PBEsol gives TlAlPAs (Pmm2) a softest optical mode frequency at q = 0 (negative if unstable) of 58.84 cm-1.
SevenNet-0 (machine-learned potential) gives HfTi<sub>2</sub>Nb<sub>3</sub>N<sub>6</sub> (C2/m) (uniaxially strained by +2% along [001]) a strain energy per atom of 2.577 meV per atom and an applied uniaxial stress (σ > 0 for tension) of 3.928 GPa.